tetragonal In2ZnRh4Fe (P4/mmm, No. 123) by MACE-MPA-0 (machine-learned potential) -> lowest optical phonon at the zone centre (negative if imaginary) 83.48 cm⁻¹
trigonal IrNaRbF6 (P312, No. 149) by SevenNet-0 (machine-learned potential) -> lowest optical phonon at the zone centre (negative if imaginary) 39.27 cm⁻¹
tetragonal NiCoFe2 (P4/mmm, No. 123) by PBEsol -> lowest optical phonon at the zone centre (negative if imaginary) 190.4 cm⁻¹
polar orthorhombic zirconia by PBEsol -> lowest optical phonon at the zone centre (negative if imaginary) 124.6 cm⁻¹, mean electronic relative permittivity 5.524, long-wavelength refractive index (mean over directions) 2.350 [experiment: ZrO2 (phase not stated): electronic permittivity = 4.8 (refractive index squared), refractive index = 2.13]
Si20H46N2O2Zn2 (P-1) by rVV10 -> lowest optical phonon at the zone centre (negative if imaginary) 21.17 cm⁻¹
La4NiAg2Ga (R-3m) by SevenNet-l3i5 (machine-learned potential) -> lowest optical phonon at the zone centre (negative if imaginary) -28.14 cm⁻¹
PbZnBiH (P3m1) by PET-OMat-S (machine-learned potential) -> lowest optical phonon at the zone centre (negative if imaginary) -119.4 cm⁻¹
IrCo6Ni5 (Cmmm) by PBEsol -> lowest optical phonon at the zone centre (negative if imaginary) 134.1 cm⁻¹
monoclinic IrNb9 (C2/m, No. 12) by PET-OMat-S (machine-learned potential) -> lowest optical phonon at the zone centre (negative if imaginary) 114.8 cm⁻¹
triclinic C6H5IN2 (P-1, No. 2) by PET-MAD-S 1.6+D3(BJ) (machine-learned potential) -> lowest optical phonon at the zone centre (negative if imaginary) 53.61 cm⁻¹
cubic CaNa2Ge (Fm-3m, No. 225) by vdW-DF-C09 -> lowest optical phonon at the zone centre (negative if imaginary) 97.27 cm⁻¹
trigonal Ge2SnS3 (P-3m1, No. 164) by LDA -> lowest optical phonon at the zone centre (negative if imaginary) -38.98 cm⁻¹
tetragonal Co2PtAl5 (I4/mmm, No. 139) by PET-OMat-S (machine-learned potential) -> lowest optical phonon at the zone centre (negative if imaginary) 58.56 cm⁻¹
tetragonal Pt3Nb5 (P-4m2, No. 115) by PET-MAD-S 1.6 (machine-learned potential) -> lowest optical phonon at the zone centre (negative if imaginary) 51.54 cm⁻¹
rhombohedral BiTlLiK (R3m, No. 160) by PBEsol+D3(BJ) (remark: doubtful: it relaxed to a cell whose proportions differ from the given one's by over 8%) -> lowest optical phonon at the zone centre (negative if imaginary) 77.38 cm⁻¹
Ni4Sn3In (Cm) by SevenNet-0 (machine-learned potential) -> lowest optical phonon at the zone centre (negative if imaginary) 72.62 cm⁻¹
monoclinic C2H7ClN4O5 (P2_1/c, No. 14), under an applied pressure of 6 GPa by rVV10 -> lowest optical phonon at the zone centre (negative if imaginary) 71.73 cm⁻¹
NaTaF6 (R-3m) by PET-MAD-S 1.6 (machine-learned potential) -> lowest optical phonon at the zone centre (negative if imaginary) -143.8 cm⁻¹
Cu3Co4Ru (Cm) by PET-OMat-S (machine-learned potential) -> lowest optical phonon at the zone centre (negative if imaginary) 80.66 cm⁻¹
trigonal VLiKF6 (P312, No. 149) by CHGNet 0.3.0 (machine-learned potential) -> lowest optical phonon at the zone centre (negative if imaginary) -148.2 cm⁻¹
trigonal Pt2RhCo5 (P3m1, No. 156) by MACE-MPA-0 (machine-learned potential) -> lowest optical phonon at the zone centre (negative if imaginary) 23.80 cm⁻¹
HgCd3SeTe3 (Cm) by PET-OMAD-S+D3(BJ) (machine-learned potential) -> lowest optical phonon at the zone centre (negative if imaginary) 16.88 cm⁻¹
hexagonal In3ScC3 (P6_3/mmc, No. 194) by r²SCAN -> lowest optical phonon at the zone centre (negative if imaginary) 51.91 cm⁻¹
tetragonal Ni3Rh3IrMo (P-4m2, No. 115) by MACE-MPA-0 (machine-learned potential) -> lowest optical phonon at the zone centre (negative if imaginary) 99.01 cm⁻¹
tetragonal Al2Pt2TaGe (I4/mmm, No. 139) by HSE06 -> lowest optical phonon at the zone centre (negative if imaginary) -62.78 cm⁻¹
tetragonal In4Ni8Ti2ScZr (I4/mmm, No. 139) by PET-OMat-S (machine-learned potential) -> lowest optical phonon at the zone centre (negative if imaginary) 47.69 cm⁻¹
tetragonal BiTi2Sc2Sb (I4mm, No. 107) by SevenNet-0 (machine-learned potential) -> lowest optical phonon at the zone centre (negative if imaginary) 58.18 cm⁻¹
triclinic Nb3Ta10 (P-1, No. 2) by PET-MAD-S 1.6 (machine-learned potential) -> lowest optical phonon at the zone centre (negative if imaginary) 66.63 cm⁻¹
orthorhombic Zn4CoPtScLa (Amm2, No. 38) by PET-OMat-S (machine-learned potential) -> lowest optical phonon at the zone centre (negative if imaginary) 66.52 cm⁻¹
monoclinic AlGaZn2 (C2/m, No. 12) by PET-MAD-S 1.6 (machine-learned potential) -> lowest optical phonon at the zone centre (negative if imaginary) 54.07 cm⁻¹
trigonal B2Al4As5P (P3m1, No. 156) by PBEsol -> lowest optical phonon at the zone centre (negative if imaginary) 44.48 cm⁻¹
cubic CdLiRb2F6 (Fm-3m, No. 225) by PET-MAD-S 1.6 (machine-learned potential) -> lowest optical phonon at the zone centre (negative if imaginary) 90.78 cm⁻¹